First-principles data

When an O atom (bonded to 3 Ga; 3.74 Å from the defect) at an O vacancy (charge +2; the missing O was bonded to 4 Ga; nearest metals Ga at 2.1 Å, Ga at 2.1 Å, Ga at 2.3 Å, Ga at 2.4 Å and Ga at 3.1 Å) in amorphous Ga2O3 is calculated with LAK on r2SCAN geometries (remark: such values missed their lab check; a learned potential made the glass), the C_Q(¹⁷O) is 5.64 MHz.

We ran r2SCAN on an O atom (bonded to 3 Ga; 3.68 Å from the defect) at an O vacancy (charge +2; the missing O was bonded to 1 In and 2 Ga; nearest metals Ga at 2.2 Å, Ga at 2.4 Å, Ga at 2.8 Å, Ga at 2.8 Å and In at 2.9 Å) in a-In-Ga-O (cation ratio In:Ga = 1:5) (remark: such values missed their lab check; a learned potential made the glass) and found that its C_Q(¹⁷O) is 5.12 MHz and its EFG tensor asymmetry is 0.29.